First-principles data

MACE-MPA-0 (machine-learned potential) predicts that Cs3PS3 (R3m, no. 160) has a formation energy per atom of -0.93 eV per atom. LDA predicts that ordered In0.4Al0.6Sb (I-4m2, no. 119) has a formation energy per atom of -0.11 eV per atom. PBEsol gives V6CuAu (Pm-3) (remark: without LO-TO splitting) a highest-frequency Γ mode without LO–TO splitting of 250 1/cm. r2SCAN predicts that W3Ti2Ta (P4/mmm, no. 123) has a ρ of 14.14 g cm⁻³, a ⟨dNN⟩ of 2.757 Å, a lattice parameter along the a axis of 3.197 Å, a lattice constant c of 9.517 Å and an average Ti-site bond length (8 nearest neighbors) of 2.754 Å.